Relaxed structures from a DFT study of interstitial B near the interface of SiO2 on Si3N4

They can include metastable forms and reference structures, such as a clean host or a free molecule. Learned potentials proposed many of the starting structures, and made any amorphous part.

A periodic cell (BH22N162O150Si194, charge +1), relaxed in HSE06:
529
Lattice="11.3 11.3 0 -11.3 11.3 0 0.0291 0.0511 25.4063" pbc="T T T"
O 6.34 10.149 0.148
Si 6.869 8.619 0.247
O -5.035 10.148 0.162
O -2.26 5.962 0.347
Si -4.413 8.649 0.258
Si -8.092 9.704 0.319
Si 3.245 9.728 0.298
O 10.508 10.562 0.327
O -0.796 10.702 0.251
O -2.292 17.165 0.307
N 1.781 6.499 0.351
N 1.79 17.734 0.363
N -0.571 19.129 0.438
N -0.572 7.944 0.457
Si -2.078 13.635 0.489
O -0.92 14.78 0.475
Si -1.655 2.283 0.688
O 5.043 5.876 0.78
N -7.117 8.338 0.824
N 4.203 8.352 0.818
O 5.039 17.2 0.789
N 1.694 9.301 0.857
N 1.669 20.533 0.886
O -0.208 2.972 0.961
Si 1.159 2.044 1.069
N -7.556 11.119 1.116
N 3.816 11.14 1.079
Si -5.125 16.02 1.055
Si 6.225 16.116 1.077
Si 1.314 13.655 1.168
B 0.106 15.269 1.165
N -2.987 3.119 1.303
Si 3.477 3.861 1.34
Si -5.833 10.877 1.325
Si 5.539 10.91 1.291
N -3.344 14.401 1.306
Si 3.619 15.153 1.335
Si -1.279 6.673 1.42
Si -1.336 17.899 1.358
N 6.297 12.335 1.642
O 2.551 2.571 1.698
N -5.083 12.287 1.718
N -2.078 12.314 1.721
O 2.83 13.782 1.721
N -6.225 14.793 1.74
N 5.209 14.839 1.732
N -4.672 7.974 1.836
N 6.631 7.965 1.834
Si -0.657 11.308 1.777
N 9.282 12.188 1.802
Si 10.627 11.139 1.875
N -0.068 16.597 1.914
N -0.099 5.546 2.014
Si 1.518 6.175 1.976
Si 1.623 17.429 1.988
Si 7.802 12.912 2.081
N 0.685 0.887 2.213
N 0.603 12.462 2.157
Si -3.606 12.882 2.164
N 2.711 5 2.342
N -4.127 5.314 2.434
Si -6.277 8.391 2.385
Si 5.032 8.419 2.378
N 2.775 16.242 2.355
N -4.209 16.588 2.439
Si 1.291 9.256 2.544
Si 1.274 20.484 2.572
Si 5.563 13.458 2.745
Si -3.236 3.908 2.823
N -6.141 10.022 2.834
N -0.299 9.952 2.772
N 5.218 10.054 2.807
Si -5.845 13.442 2.77
N -0.339 21.067 2.846
N -2.134 7.167 2.908
H -1.044 9.277 2.911
Si -7.584 10.995 2.911
Si 3.78 11.037 2.876
Si -3.358 15.185 2.864
Si -3.925 18.215 2.947
N -2.133 18.356 2.862
H -1.062 20.361 2.908
Si -3.882 6.953 2.967
N 1.446 7.604 3.08
N 1.415 18.803 3.058
N 7.117 13.849 3.429
Si -0.314 4.643 3.464
H 3.656 6.85 3.46
N -8.957 10.151 3.529
N 2.372 10.247 3.477
N -4.284 13.825 3.514
H 3.719 18.045 3.461
Si -0.334 15.889 3.581
N 0.872 3.435 3.739
N -6.907 7.457 3.695
N 4.403 7.489 3.689
N -7.046 12.543 3.66
N 4.351 12.565 3.656
N -1.836 15.12 3.729
Si 0.692 1.703 3.829
N -1.791 3.859 3.758
Si 2.372 4.254 3.845
Si 0.694 13.012 3.847
N 0.892 14.743 3.799
Si 2.418 15.529 3.867
H -1.583 1.894 4.121
H -1.582 13.176 4.1
N -0.852 1.277 4.437
N -0.848 12.58 4.445
Si -1.635 6.743 4.537
Si -1.664 18.019 4.517
N -0.133 6.016 4.649
N -4.473 7.398 4.586
N 6.83 7.377 4.574
N -0.149 17.302 4.596
N 2.413 5.685 4.725
Si 1.345 6.945 4.722
N 2.415 16.959 4.734
Si 1.356 18.212 4.732
N -9.375 12.434 4.913
N 1.962 12.457 4.893
N 3.413 3.527 4.992
N 3.453 14.824 5.011
N -2.858 5.574 5.1
Si -9.437 10.71 5.111
Si 1.895 10.729 5.087
Si -7.817 13.161 5.125
Si 3.542 13.156 5.11
N -2.868 16.847 5.09
Si -6.051 7.209 5.168
Si 5.242 7.204 5.159
H -3.895 13.748 5.229
H 7.44 13.769 5.205
Si -2.263 4.044 5.471
Si -2.296 15.313 5.482
N 0.327 10.414 5.658
N 0.299 21.7 5.676
Si -1.023 11.602 5.78
Si 10.27 11.61 5.778
N -2.032 19.07 5.829
Si -3.51 6.859 5.925
N -2.033 7.788 5.854
Si -3.519 18.143 5.918
Si 3.3 4.996 5.956
N 4.869 5.659 6.01
N -3.242 14.004 5.983
N 8.075 14.028 5.969
Si 3.315 16.29 5.977
N 4.87 16.968 6.021
N 1.858 7.706 6.215
N -8.245 10.138 6.237
N 3.077 10.143 6.217
N 1.845 18.992 6.208
N -2.387 10.681 6.273
N 8.911 10.676 6.267
H -0.471 5.05 6.401
H -5.766 10.675 6.414
H 5.556 10.663 6.421
H -0.515 16.367 6.426
N 5.064 8.269 6.549
N -6.243 8.278 6.551
N -1.14 4.344 6.679
N -7.146 12.834 6.69
N 4.179 12.827 6.686
N -1.155 15.627 6.671
Si -7.95 8.524 6.798
Si 3.354 8.524 6.794
Si -2.009 9.088 6.903
Si -2.01 20.383 6.884
Si -7.036 11.131 6.971
Si 4.284 11.125 6.966
N -0.581 0.852 7.314
N -0.565 12.148 7.307
N 2.28 5.172 7.368
N -4.3 6.557 7.393
Si 0.359 10.635 7.37
N 2.274 16.467 7.37
Si -5.514 16.564 7.428
Si 5.797 16.569 7.434
N -4.298 17.844 7.387
Si 0.333 21.938 7.384
Si -3.841 13.783 7.573
Si 7.472 13.79 7.554
N 6.063 14.842 7.648
Si 1.831 6.795 7.742
N -3.613 9.162 7.735
N 7.693 9.15 7.724
Si -3.33 10.895 7.748
Si 7.974 10.891 7.745
N -5.244 14.838 7.653
Si 1.825 18.089 7.748
Si 6.325 8.128 7.848
Si -4.977 8.135 7.852
N -0.541 9.287 7.946
N -4.516 12.166 7.917
N 6.795 12.169 7.911
N -0.554 20.574 7.947
N -9.683 11.504 8.136
N 1.634 11.505 8.13
Si -6.634 13.844 8.091
Si 4.678 13.844 8.087
N 0.582 3.159 8.267
Si -1.051 3.802 8.259
N 3.169 7.693 8.322
N 0.581 14.454 8.263
Si -1.052 15.087 8.261
N 3.162 18.987 8.319
Si 0.524 1.496 8.409
Si 0.532 12.788 8.407
N -2.372 2.716 8.511
N -2.373 14.006 8.513
Si 1.953 4.067 8.629
Si 1.954 15.359 8.631
N -7.098 10.837 8.694
N 4.213 10.837 8.69
N 4.902 5.543 8.842
N 4.901 16.841 8.844
N 0.583 6.951 8.936
N -8.04 14.39 8.882
N 3.265 14.386 8.873
N 0.576 18.246 8.936
N -2.428 11.158 9.182
N 8.874 11.158 9.18
Si -5.65 11.663 9.234
Si 5.661 11.666 9.229
Si 0.239 8.605 9.297
Si 0.231 19.901 9.299
Si 4.299 7.016 9.437
Si -8.72 10.968 9.428
Si 2.592 10.967 9.426
Si 4.297 18.314 9.438
N -5.687 8.145 9.458
N 5.623 8.142 9.456
N -1.08 4.863 9.603
Si -1.891 12.748 9.586
Si 9.405 12.754 9.58
N -1.081 16.157 9.595
H -6.031 16.282 9.601
H 5.265 16.281 9.605
N -6.217 13.151 9.704
N 5.09 13.153 9.701
N 1.69 9.548 9.857
N 1.682 20.844 9.857
N -0.216 1.263 9.965
N -0.21 12.557 9.962
H -1.927 16.132 10.144
H -1.91 4.807 10.173
N 1.711 4.836 10.159
Si 0.249 5.745 10.206
N 1.707 16.13 10.159
Si 0.246 17.038 10.207
N -4.838 10.643 10.289
N 6.468 10.643 10.285
Si -7.745 13.595 10.415
Si 3.562 13.595 10.41
Si -3.254 11.174 10.674
Si 8.051 11.175 10.673
N -8.901 12.292 10.659
N 2.406 12.293 10.655
Si -5.432 9.134 10.841
Si 5.873 9.135 10.838
N -0.393 8.681 10.887
N -0.398 19.976 10.889
N 3.868 6.49 11.027
H -2.497 7.04 11.036
N -2.861 12.869 10.977
N 8.438 12.87 10.974
N 3.861 17.791 11.026
H -2.501 18.332 11.041
Si 2.93 5.021 11.347
Si 2.927 16.32 11.347
Si 0.646 0.855 11.368
Si 0.652 12.151 11.365
Si 1.178 9.208 11.458
Si 1.172 20.507 11.46
N -7.632 14.774 11.705
N 3.672 14.776 11.7
N -0.127 6.256 11.84
Si -1.325 7.539 11.767
N -0.13 17.55 11.839
Si -1.329 18.834 11.77
O -4.249 8.738 11.912
O 7.056 8.742 11.911
N -6.827 9.166 11.905
N 4.477 9.168 11.902
N -2.593 10.749 12.223
N 8.71 10.753 12.223
Si -7.534 7.633 12.313
Si 3.77 7.634 12.311
N -10.35 10.672 12.267
N 0.958 10.672 12.266
N 2.045 8.013 12.389
N 2.039 19.312 12.391
Si -2.214 12.459 12.487
Si 9.085 12.465 12.484
N -0.512 1.589 12.589
N -0.51 12.883 12.583
O 2.238 5.419 12.774
O 2.234 16.717 12.773
Si 1.159 6.618 12.931
O -5.695 16.038 12.928
O 5.612 16.038 12.928
Si 1.156 17.916 12.932
Si -3.857 9.929 12.994
Si 7.445 9.933 12.993
N -5.206 11.055 13.022
N 6.096 11.057 13.019
Si -6.768 14.831 13.247
Si 4.537 14.833 13.242
N -1.69 8.165 13.316
Si -6.683 10.237 13.305
Si 4.62 10.239 13.303
N -1.689 19.464 13.318
H -1.119 8.977 13.522
O -8.03 11.119 13.502
O 3.274 11.124 13.502
H -1.119 20.278 13.519
O -5.881 13.538 13.574
O 5.417 13.537 13.567
N -6.642 7.048 13.746
N 4.662 7.052 13.744
O -3.252 12.927 13.668
O 8.046 12.935 13.663
Si -9.589 10.744 13.787
Si 1.715 10.746 13.788
Si -5.288 5.959 13.913
O -3.842 6.748 13.894
Si -4.786 12.439 13.945
Si 6.514 12.442 13.94
Si -5.287 17.261 13.907
O -3.841 18.053 13.886
Si 0.12 1.881 14.129
Si 0.127 13.18 14.118
O 1.187 3.082 14.191
O 1.207 14.37 14.162
O 0.846 6.89 14.508
Si -2.886 7.938 14.519
O 0.842 18.188 14.509
Si -2.888 19.242 14.517
O 3.603 3.725 14.604
N -3.729 9.438 14.642
N 7.572 9.442 14.642
O -10.364 11.867 14.611
O 0.931 11.864 14.612
O 3.61 15.031 14.6
O 1.536 9.426 14.667
O 1.526 20.727 14.67
N -6.449 9.541 14.885
N 4.854 9.545 14.884
O -1.042 2.152 15.194
Si -6.778 7.914 15.237
Si 4.527 7.918 15.235
O -1.029 13.481 15.181
O -5.108 5.158 15.322
O -5.098 16.461 15.314
Si 2.248 3.289 15.412
Si 2.251 14.588 15.395
Si 1.544 8.025 15.452
O -4.908 11.826 15.457
O 6.394 11.833 15.453
Si 1.539 19.325 15.454
Si -5.015 10.188 15.617
Si 6.287 10.195 15.618
O 3.061 7.627 15.824
O 3.055 18.927 15.824
O -2.18 7.763 15.957
O -2.187 19.067 15.958
O -8.877 13.178 16.245
O 2.423 13.185 16.24
O -5.663 7.396 16.322
O 5.644 7.4 16.318
O 1.541 4.373 16.441
O 1.528 15.673 16.411
Si -4.963 5.968 16.71
Si -4.961 17.269 16.703
Si -1.048 1.991 16.794
O -0.786 5.798 16.826
Si -1.051 13.304 16.779
O -0.786 17.113 16.836
O 0.834 8.251 16.874
O 0.832 19.549 16.88
O -2.547 12.871 17.128
Si -1.992 6.789 17.229
O -5.152 9.96 17.227
O 6.149 9.976 17.229
O 8.761 12.862 17.169
Si -1.999 18.098 17.234
O 0.094 0.965 17.271
O -3.468 6.098 17.323
O 0.089 12.278 17.26
O -3.469 17.398 17.326
Si 0.226 4.67 17.386
Si -9.601 12.202 17.376
Si 1.694 12.21 17.369
Si 0.226 15.973 17.37
O -0.702 3.37 17.519
O -9.325 10.581 17.492
O 1.969 10.59 17.484
O -0.713 14.681 17.514
O -5.814 16.425 17.739
O 5.488 16.433 17.761
Si 1.225 9.263 18.092
Si 1.228 20.557 18.1
O -6.602 14.101 18.395
O 4.685 14.111 18.429
Si -3.317 13.082 18.52
Si -5.462 10.771 18.599
Si 5.836 10.787 18.602
Si 7.986 13.096 18.553
O -4.008 14.545 18.6
O 7.286 14.556 18.61
O -1.63 7.505 18.652
O -0.202 9.697 18.73
O -4.451 11.993 18.677
O 6.849 12.007 18.698
O -9.024 12.879 18.733
O 2.264 12.886 18.73
Si -5.478 15.216 18.739
O -1.649 18.823 18.656
O -0.196 20.994 18.743
O -6.91 11.471 18.758
O 4.385 11.481 18.758
Si 5.816 15.221 18.759
O 0.617 5.091 18.881
O 0.658 16.382 18.858
Si -7.462 12.948 19.138
O 2.106 8.415 19.185
Si 3.822 12.949 19.153
O 2.112 19.704 19.19
Si -1.313 8.838 19.537
Si -1.325 20.152 19.544
O -2.227 12.758 19.661
O 9.062 12.802 19.715
O -2.734 9.561 19.769
O 8.564 9.595 19.783
O -5.262 9.836 19.913
O 6.034 9.856 19.918
O 3.848 6.575 20.196
O -5.532 15.946 20.173
O 5.754 15.931 20.202
O 3.842 17.858 20.238
Si 0.758 4.974 20.481
Si 2.515 7.479 20.462
Si 0.752 16.272 20.459
Si 2.509 18.77 20.472
O 1.856 3.815 20.726
O -7.372 13.405 20.683
O 3.889 13.381 20.71
Si -3.931 9.837 20.837
Si 7.362 9.877 20.845
O 1.834 15.109 20.753
O 1.327 6.446 20.905
O 1.311 17.741 20.9
O -0.689 8.745 21.047
Si 4.85 5.627 21.068
Si 4.841 16.904 21.108
O -0.706 20.045 21.055
Si -2.322 12.27 21.197
Si 8.972 12.304 21.249
O -0.659 15.852 21.201
O -0.628 4.55 21.267
Si 3.149 3.25 21.511
O -3.628 11.319 21.47
O 7.655 11.357 21.488
Si 3.118 14.527 21.541
O -1.053 11.36 21.601
O 10.222 11.356 21.642
O 2.883 8.457 21.713
O 2.866 19.75 21.726
O 4.012 4.552 21.949
O -2.321 2.423 22.036
O -5.513 6.521 22.02
O 5.789 6.558 21.973
O -4.05 8.716 22
O 7.235 8.765 22.015
O -2.345 13.702 21.961
O 3.992 15.823 21.983
Si -0.454 9.955 22.128
Si -0.479 21.246 22.145
Si -1.232 3.565 22.443
O 1.122 10.265 22.367
Si -1.291 14.871 22.36
O 1.097 21.543 22.398
O -8.618 13.785 22.831
Si -4.479 7.41 22.874
Si 6.787 7.45 22.86
O 2.617 13.771 22.864
O 0.005 2.691 22.985
Si 2.197 9.208 22.956
O -0.055 14.04 22.969
Si 2.176 20.489 22.971
O -3.203 17.869 23.249
O -3.178 6.519 23.261
O -1.169 9.466 23.492
O -2.051 15.669 23.546
O -1.179 20.724 23.507
Si 1.417 2.957 23.682
O -1.925 4.363 23.677
Si 1.348 14.293 23.681
O 1.446 4.635 23.754
O 1.278 8.155 23.787
O 1.447 15.964 23.761
O 1.283 19.408 23.804
O 3.678 6.544 24.027
O 3.699 17.848 24.033
O -8.096 9.806 24.078
O 3.237 9.822 24.053
Si -2.997 16.698 24.346
Si -2.915 5.404 24.416
N -5.154 7.794 24.409
N 6.11 7.79 24.398
Si 2.527 5.52 24.592
H -2.238 13.152 24.554
Si 2.576 16.797 24.585
H -1.744 1.865 24.717
O 1.501 1.906 24.916
O -4.317 4.795 25.004
O 1.333 13.365 25.001
O -4.379 16.081 24.951
Si -6.553 7.16 25.147
Si -1.327 9.336 25.088
Si -1.341 20.549 25.094
O 3.334 4.249 25.199
Si 4.723 7.136 25.152
O 3.37 15.529 25.201
Si 1.078 8.023 25.378
O 8.457 8.839 25.399
O -2.847 8.981 25.398
Si 1.082 19.262 25.388
